DFT results

According to r2SCAN meta-GGA, SrAg2 intermetallic [Imma, No. 74] has a vibrational free energy F_vib at T = 50 K of 15 meV per atom, a vibrational free energy F_vib at T = 100 K of 7 meV per atom, a vibrational free energy F_vib at T = 200 K of -25 meV per atom, a vibrational free energy F_vib at T = 298 K of -69 meV per atom, a vibrational free energy F_vib at T = 600 K of -247 meV per atom and a vibrational free energy F_vib at T = 1000 K of -545 meV per atom.
At the r²SCAN+rVV10 level, Co(C2H8N2)(C2O4) [P-1, No. 2] shows a vibrational free energy F_vib at T = 50 K of 207 meV per atom, a vibrational free energy F_vib at T = 100 K of 206 meV per atom, a vibrational free energy F_vib at T = 200 K of 200 meV per atom, a vibrational free energy F_vib at T = 298 K of 191 meV per atom, a vibrational free energy F_vib at T = 600 K of 143 meV per atom and a vibrational free energy F_vib at T = 1000 K of 41 meV per atom.
According to r2SCAN meta-GGA, the lanthanum hafnium selenide La2HfSe5 [Pnma, No. 62] has a vibrational free energy F_vib at T = 50 K of 23 meV per atom, a vibrational free energy F_vib at T = 100 K of 18 meV per atom, a vibrational free energy F_vib at T = 200 K of -6 meV per atom, a vibrational free energy F_vib at T = 298 K of -42 meV per atom, a vibrational free energy F_vib at T = 600 K of -194 meV per atom and a vibrational free energy F_vib at T = 1000 K of -457 meV per atom.
According to r2SCAN meta-GGA, BaSrMgSi2O7 [P21] has a vibrational free energy F_vib at T = 50 K of 79 meV per atom, a vibrational free energy F_vib at T = 100 K of 77 meV per atom, a vibrational free energy F_vib at T = 200 K of 67 meV per atom, a vibrational free energy F_vib at T = 298 K of 51 meV per atom, a vibrational free energy F_vib at T = 600 K of -32 meV per atom and a vibrational free energy F_vib at T = 1000 K of -196 meV per atom.